First-principles data

When a MgF2 (110)/InGaSb2 (100) [zincblende (110)] junction is calculated with r²SCAN+rVV10 with HSE06 band edges, the hole barrier from MgF2 into InGaSb2 is -6.76 eV and the electron barrier from InGaSb2 into MgF2 is 2.76 eV.
We ran r²SCAN+rVV10 on Fm-3m Ag(100) on Fm-3m PbSe(100) (remark: this method failed a lab check: work of separation) and found that its work of separation (WoS) is 0.986 J/m².